Task: estimate the GAM result for the (001) surface of LaZn2In (Pmma) (23.0 Å film) (remark: doubtful: it includes the strain energy of another functional's geometry).
Answer: surface energy per unit area 0.6 J/m^2